Calculated properties

At the r²SCAN level, the (121) surface of Sr2Bi2O7 (space group Imma) (remark: may be polar) shows a specific surface energy of 1.04 J/m2. According to r²SCAN, Y8ThC2N4F6 (space group Cm, No. 8) has a modulus of elasticity in shear of 79 GPa and a Young's modulus of 198 GPa. According to r²SCAN, Ca2Pd (space group P-62m, No. 189) has a bulk modulus B0 of 40 GPa. According to r²SCAN, Zr6Pb4C3 (space group R-3m, No. 166) has an atomic volume of 19.7 Å³/atom. According to PBEsol, Ba2La2GeS3 (space group Pmma, No. 51) has an atomic volume of 29.2 Å³/atom. At the r²SCAN level, a Cs2CuSbO4(101) slab (space group P21/m, No. 11) (remark: perhaps lowered by a distortion) shows a specific surface energy of 0.28 J/m2. According to HSE06, Cs2SnTeSe2 (space group C2/m, No. 12) has a calculated VBM–CBM gap of 2.51 eV. According to r²SCAN, ZnMnTeO6 (space group P312, No. 149) has a bulk modulus B0 of 152 GPa.